Computed values

- ordered In0.5Al0.5P (No. 115), substitutional Ir impurity at the Al site (Ir_Al): DD-RSH-CAM distance from the Ir atom to its nearest neighbour, P (charge +2) 2.26 Å, displacement of the Ir atom from the lattice site (charge +2) 0.00 Å, distance from the Ir atom to its nearest neighbour, P (charge +1) 2.28 Å, displacement of the Ir atom from the lattice site (charge +1) 0.11 Å, distance from the Ir atom to its nearest neighbour, P (charge 0) 2.30 Å, displacement of the Ir atom from the lattice site (charge 0) 0.25 Å